First-principles data

At the HSE06@PBE level, ordered In0.4Ga0.4Al0.2As(010) surface (Cm, no. 8) (8.2 Å film) shows an E_vac − E_VBM of 5.39 eV.